First-principles data

r2SCAN gives PaPd6In in P4/mmm an electron occupation of the 6d subshell per protactinium atom of 3.1, a mean energy of the filled protactinium 6d states measured from the Fermi level of -3.96 eV, an electron occupation of the 5f subshell per protactinium atom of 1.6, a mean energy of the filled protactinium 5f states measured from the Fermi level of -2.77 eV, an electron occupation of the 4d subshell per palladium atom of 9.2 and a mean energy of the filled palladium 4d states measured from the Fermi level of -3.50 eV.